{"formula": "Y2ZrNbN4", "sg": "P2/m", "xc": "r²SCAN", "mean Bader basin volume V_Bader of Y [Å³]": 12.6, "mean Bader basin volume V_Bader of Zr [Å³]": 11.3, "mean Bader basin volume V_Bader of Nb [Å³]": 12.1, "mean Bader basin volume V_Bader of N [Å³]": 13.3}
{"formula": "PdCaSi", "sg": "Pnma", "xc": "r²SCAN", "plasma energy ħω_p [eV]": 4.10, "RMS Fermi velocity [×10⁵ m/s]": 5.01, "interconnect figure of merit ρλ [×10⁻¹⁶ Ω m²]": 15.9, "min. plasma freq. [eV]": 3.53, "maximum plasma energy ħω_p [eV]": 4.70, "ρλ along the most favorable axis [×10⁻¹⁶ Ω m²]": 12.7}